Simulation summary

| formula | space group | functional | result |
|---|---|---|---|
| Ta3NbFe8 | R3m | r²SCAN | size of the spin moment per tantalum atom with spin-orbit interaction included 0.29 μ_B; size of the spin moment per iron atom with spin-orbit interaction included 2.40 μ_B; total spin moment (SOC included) 16.80 μB per formula unit |
| PuBrF6 | C2/m | r²SCAN+rVV10 | size of the spin moment per plutonium atom with spin-orbit interaction included 2.46 μ_B |
| NiPtIrO6 | P-31c | r²SCAN+U | size of the spin moment per nickel atom with spin-orbit interaction included 1.65 μ_B; size of the spin moment per iridium atom with spin-orbit interaction included 0.85 μ_B; size of the spin moment per oxygen atom with spin-orbit interaction included 0.17 μ_B; total spin moment (SOC included) 0.74 μB per formula unit |
| FePd$_{2}$Te$_{6}$ | C2/m | r²SCAN+rVV10 | size of the spin moment per iron atom with spin-orbit interaction included 2.68 μ_B |